| crystal | case | method | remark | mean Cl-Pd ICOHP (added Cl bonded to 3 Pd, with at least one of those over 0.6 Å above it) [eV] | mean Cl-Pd bond order ICOBI (added Cl bonded to 3 Pd, with at least one of those over 0.6 Å above it) |
|---|---|---|---|---|---|
| initially unpassivated palladium (110) surface with chlorine adsorbed to an areal density of 18.7 atoms/nm² | surface unit cell of 0.86 nm² | r2SCAN+rVV10 | a rebuilt layer, which a real surface needn't reach; from a provisional projection; its electronic state is in doubt; r2SCAN+rVV10's magnetism here may be an artefact | -1.86 | 0.27 |